Computed values

r2SCAN+rVV10 predicts that the band of the O-H stretch of hydrogen-bonded OH bonded to Si (one mode per cell) at the reacting site after the step O-SiH2(NEt2)* + H2O → O-SiH2(OH)* + HNEt2 (earlier: SiH2(NEt2)2 binds at O-H and loses NEt2 as HNEt2) on a-InGaZnO4 terminated by OH at an areal density of 6.9 nm⁻² (cell covering 1.2 square nanometres) (remark: such values missed their lab check in r2SCAN+rVV10; one small patch, and a learned potential made the glass; the product may have lower forms; rough for a hydrogen-bonded group) has an anharmonic wavenumber (Morse estimate) of 2751 cm-1.

r2SCAN+rVV10 gives the band of the symmetric N-H stretch of hydrogen-bonded NH2 bonded to Si (one mode per cell) at the reacting site after the step N-H* + SiMe3(NMe2) → N-SiMe3* + HNMe2 on amorphous Si3N4 with 4.3 NH2 and 4.3 NH per nm² (1.2 nm² cell) (remark: such values missed their lab check in r2SCAN+rVV10; one small patch, and a learned potential made the glass; the product may have lower forms; rough for a hydrogen-bonded group) an anharmonic wavenumber (Morse estimate) of 3276 cm-1.

r2SCAN+rVV10 predicts that the band of the O-H stretch of weakly hydrogen-bonded OH bonded to Si (the higher in wavenumber of 2 such; 2 modes per cell) at the reacting site before the step O-SiMe3* + Al2Me6 → O-Al2Me5* + SiMe4 (earlier: SiMe3(NMe2) binds at O-H and loses NMe2 as HNMe2) on α-cristobalite SiO2(101) with 4.9 single silanols per nm² (1.6 nm² cell) (remark: such values missed their lab check in r2SCAN+rVV10; rough for a hydrogen-bonded group) has an anharmonic wavenumber (Morse estimate) of 3557 cm-1.

r2SCAN+rVV10 gives the band of the N-H stretch of weakly hydrogen-bonded NH bonded to three Ti (4 modes per cell) at the reacting site after the step N-H* + MoO2Cl2 → N-MoO2Cl* + HCl on TiN(111), with a full layer of NH in the places of the next N (0.9 nm² cell) (remark: such values missed their lab check in r2SCAN+rVV10; an idealized termination; the product may have lower forms; rough for a hydrogen-bonded group) an anharmonic wavenumber (Morse estimate) of 3300 cm-1.

r2SCAN+rVV10 predicts that the band of the O-H stretch of hydrogen-bonded OH bonded to two Al and Hf (the lower in wavenumber of 2 such; one mode per cell) at the reacting site after the step O-H* + Hf(OMe)4 → O-Hf(OMe)3* + MeOH on (0001)-oriented α-Al2O3 with a hydroxylated surface (15.3 bridging OH sites/nm²) (cell covering 1.4 square nanometres) (remark: such values missed their lab check in r2SCAN+rVV10; the product may have lower forms; rough for a hydrogen-bonded group) has an anharmonic wavenumber (Morse estimate) of 3427 cm-1.

r2SCAN+rVV10 predicts that the band of the O-H stretch of weakly hydrogen-bonded OH bonded to two Hf (one mode per cell) at the reacting site after the step O-H* + SiH3(NSi2H6) → O-SiH3* + disilazane on hydroxylated (-111) surface of monoclinic HfO2 with 2.3 terminal OH/nm² and 2.3 bridging OH/nm² (cell covering 1.3 square nanometres) (remark: such values missed their lab check in r2SCAN+rVV10; the product may have lower forms; rough for a hydrogen-bonded group) has an anharmonic wavenumber (Morse estimate) of 3392 cm-1.